HSE06 on r2SCAN geometries run on amorphous 1:3:6 indium-gallium-zinc oxide, O atom (bonded to 2 Ga and 2 Zn; 3.07 Å from the defect) at an O vacancy (charge 0; the missing O was bonded to 2 Ga and 2 Zn; nearest metals Ga at 1.5 Å, Zn at 1.6 Å, Zn at 2.3 Å, Ga at 2.7 Å and Ga at 3.5 Å) (remark: such values missed their lab check; a learned potential made the glass) finished: nuclear quadrupole coupling constant C_Q of ¹⁷O = -2.04 MHz
harmonic transition-state theory on r2SCAN+rVV10//rev-vdW-DF2 run on reaction Ru(EtCp)(dmpd)* → Ru(EtCp)* + dmpd* on Ru(10-15) precovered with 1.2 dmpd per nm², 1.69 nm² cell, dmpd: 2,4-dimethylpentadienyl (remark: the same calculation in rev-vdW-DF2 missed its lab check on clean surfaces' barriers; may be too fast, as any rise to the separated fragments isn't counted) finished: log10 of the forward rate constant in s⁻¹ at 200 °C = 11.2, log10 of the forward rate constant in s⁻¹ at 300 °C = 11.6, log10 of the forward rate constant in s⁻¹ at 400 °C = 11.8, log10 γ (reaction probability per gas-phase collision with the surface, no blocking by the layer, 300 °C) = 0.0